Computed values

Calculations on an O atom (bonded to 4 In at 2.07 to 2.32 Å) in a-In-Ga-O (cation ratio In:Ga = 2:1) (no defects, quench #4) with LAK on r2SCAN geometries (remark: such values missed their lab check; a learned potential made the glass) yield a ¹⁷O QCC (C_Q) of -2.38 MHz.

Calculations on a Pd_Ti center in rutile titanium dioxide (spin magnetic moments of 1 and 0 μB in charge states +1 and 0, respectively) with HISS (remark: the same atoms are lower as another defect; depends on the cell's size; such values missed their lab check) yield an Eem^vert (e⁻ capture, initial q = +1) of 2.19 eV.

With r2SCAN+rVV10 on rescaled PBEsol geometries, we obtain for the step along [1-12] on the (110) surface of Rh in Fm-3m (unreconstructed, one layer high, from the vicinal (13 11 -1) surface with terraces 13.1 Å wide) (remark: run without spin, though a magnetic state lies lower; rough, as it depends on the slab's thickness; such dipoles came out smaller than the few measured ones) a step dipole per period along the edge (positive values lower the work function) of 0.014 D.

With r2SCAN+rVV10, we obtain for one Kr atom in low-k organosilicate glass (SiCOH) with a 1:1 CH3:Si ratio (Si₂₂C₂₂O₃₃H₆₆ supercell) (site of lowest insertion energy in one supercell, nearest atom of the unperturbed glass 2.09 Å from its center, tightest contact Kr–H 2.81 Å) (remark: not checked against measurements; the glass is a bond-switching model) a solution energy E_sol (gas-phase reference, negative = bound) of -0.16 eV and a zero-point energy (ZPE) contribution to the energy of solution of 0.01 eV.

With HISS, we obtain for interstitial O near the interface of amorphous HfO2 on amorphous In2O3 (3.1 Å into the amorphous HfO2 from interface 1, bonded to 3 Hf at charge 0, bonded to 3 Hf at charge -2) (remark: one site in one model; includes a wider rearrangement of the stack; the defect moves or rebonds away from this site; not converged with the cell's size; its depth differs with its charge; the same calculation in HSE06 missed its lab check) an effective correlation energy U for defect charge q = -1 of -1.78 eV.

Calculations on an O atom (bonded to 4 In; 3.12 Å from the defect) at an O vacancy with one H 3.5 Å away (charge -1; as H on metal; the missing O was bonded to 2 In and 1 Ga; the metals nearest to the vacant site are In at 1.7 Å, In at 1.8 Å, In at 2.1 Å, In at 3.0 Å and In at 3.6 Å) in amorphous In-Ga-Zn-O (In:Ga:Zn = 4:1:1) with LAK on r2SCAN geometries (remark: such values missed their lab check; a learned potential made the glass; it may ionize in a larger cell; metals trap two of the electrons, and in HSE06 such forms are almost never as stable as charge +1) yield a ¹⁷O QCC (C_Q) of -2.98 MHz.

With DFT (r2SCAN), we obtain for a Beᵢ center in titanium silicon carbide in P6₃/mmc (remark: not checked against measurements) a solution energy of Be relative to bulk Be of 0.37 eV.

Calculations on the etch step *GeF2 + *O + HF(g) + HF(g) → *GeF2-F + *O-H + HF(g) (HF splitting its H-F bond over GeF2 and O, with a second HF as the proton's relay) on fluorinated rutile GeO2(110), with 5.6 terminal F and 5.6 bridging F per nm² (at a site with one Ge that starts bonded to O at 1.84, O at 1.84, O at 1.86, O at 1.86, F at 1.92 and F at 1.92 Å, 1.07 nm² cell) with RPBE//r2SCAN+rVV10 (remark: not checked against measurements; sensitive to the slab's thickness) yield a forward barrier from the adsorbed state of 2.61 eV and a barrier height relative to the separated reactants of 2.35 eV.

With PBEsol ΔSCF on r2SCAN+rVV10 geometries, we obtain for a C atom (in C10H10Ni; bonded to H and 2 C, and to Si of the surface) of reacted NiCp2 (turned into C11H13Ni (with CH3 from the slab, on Si)) on α-cristobalite SiO2(101) with 2.4 OSiMe3 and 2.4 OH per nm² (coverage 0.61 per nm²) (remark: its lab check passed, but had no case like this; one of several forms of this termination; other products may be lower) a C 1s BE (vs. E_vac of the adsorbate-free surface, one-point calibration to experiment) of 288.65 eV.

With HSE06+D3(BJ)//r2SCAN+rVV10, we obtain for Bi_6/ML-MoSe₂ (ML = monolayer) (lowest-energy structure found, unreacted with the surface) (remark: the same calculation in r2SCAN+rVV10 missed its lab check) an Eb = [n E_adatom/slab − E_cluster/slab − (n − 1) E_slab]/n of 1.80 eV, a mean adsorption energy per atom relative to free atoms (positive = exothermic) of 2.39 eV and a dissociation energy into adsorbed 4-atom and 2-atom clusters of 1.49 eV.

Calculations on monolayer Al₂S₂Se in the α-In₂Se₃ structure with atomic sequence S–Al–S–Al–Se from bottom to top (polar start, lower cation fourfold and upper cation sixfold coordinated, relaxed) with HSE06 on r2SCAN+rVV10 geometries (remark: not checked against measurements) yield a calculated VBM–CBM gap of 1.91 eV.

Calculations on a metal with a share of the trapped electrons at interstitial H (charge -1; with two electrons trapped on metals) in amorphous In-Zn oxide (In:Zn = 5:1) with r2SCAN ΔSCF (remark: not checked against measurements; a learned potential made the glass; without the cell's charged background, about 0.2 eV higher per unit of positive charge; most sites may ionize in a larger cell; some sites aren't minima in HSE06; most sites include a lasting rearrangement of the glass; most sites are probably less stable than at charge +1) yield a mean shift in In 3d core-electron binding energy (ΔCEBE) across 44 sites where the atom is indium, measured from that element's average in the defect-free film of -0.35 eV, a minimum In 3d core-level shift (CLS) across 44 In sites, referenced to the mean In binding energy in the defect-free film of -0.76 eV, a ΔBE(In 3d) relative to the In mean in the defect-free film (max of 44 In sites) of 0.09 eV, a mean In 3d core-level binding-energy shift over the 13 sites bonded to 3 O (relative to the In mean in the defect-free film) of -0.31 eV, a mean In 3d core-level binding-energy shift over the 17 sites bonded to 4 O (relative to the In mean in the defect-free film) of -0.36 eV and a mean In 3d core-level binding-energy shift over the 14 sites bonded to 5 O (relative to the In mean in the defect-free film) of -0.37 eV.

With PBEsol on r2SCAN+rVV10 geometries, we obtain for a metal-ferroelectric-metal stack of (001)-oriented P4mm BaTiO₃ and Al(001) electrodes at zero bias (16 cation planes thick, ending in TiO2 below and BaO above, fcc Al strained to fit the film, started as one domain, polarized away from the top interface) (remark: not checked against measurements; an electrode reconstructed; carriers spilled into the film in r2SCAN+rVV10, so barriers and fields reflect a pinned band edge, not the interface) an out-of-plane electric field in the film (negative when opposite to the polarization) of 1.0 MV/cm.

Calculations on a Zn atom (bonded to 5 O; to 4 O without the defect; 2.51 Å from the defect) at interstitial H (charge -1; as a hydroxyl; nearest metals Ga at 2.4 Å, Zn at 2.5 Å, Zn at 2.5 Å, Ga at 2.6 Å and Ga at 2.7 Å) in a-Ga-Zn-O (cation ratio Ga:Zn = 5:1) with LAK on r2SCAN geometries (remark: such values missed their lab check; a learned potential made the glass; metals trap two of the electrons; includes a lasting rearrangement of the glass) yield a nuclear quadrupole coupling constant C_Q of ⁶⁷Zn of -26.9 MHz.

With DFT-PBEsol, we obtain for a single palladium adatom at an A-type step, with its square microfacet, on Ag(111) (remark: the same calculation in r2SCAN+rVV10 missed its lab check on barriers) an upper-terrace diffusion barrier (hopping) of 0.070 eV, a diffusion barrier for hopping along the lower step edge of 0.491 eV, a step-edge crossing barrier for a downward hop, referenced to the adatom at the upper edge of 0.763 eV, an Ehrlich-Schwoebel (ES) barrier, hopping mechanism, as descent saddle minus terrace saddle of 0.671 eV, an activation energy for step descent via the exchange mechanism, starting at the upper edge of 0.213 eV and an ES barrier for descent by exchange, E_saddle(step) − E_saddle(terrace) of 0.121 eV.

Calculations on the reaction SiH2Cl2* → SiHCl2* + H* on Si-terminated C54-TiSi2(111) precovered with 10.3 CH3 per nm² (1.36 nm² cell) with rev-vdW-DF2 (remark: the layer has a lower arrangement that the search missed; the surface itself rearranges; counts from the reactant's rearranged layer; may include a further rebuilding of the surface; the barrier may be too low, as DFT didn't follow the whole path) yield a TS Si···H distance (bond cleavage) of 2.57 angstrom, a magnitude of the imaginary frequency at the transition state in the rigid-slab approximation of 46 cm⁻¹, a net QTAIM charge on the adsorbate in the transition state of -0.99 e and a zero-point energy correction to the forward activation energy of -0.10 eV.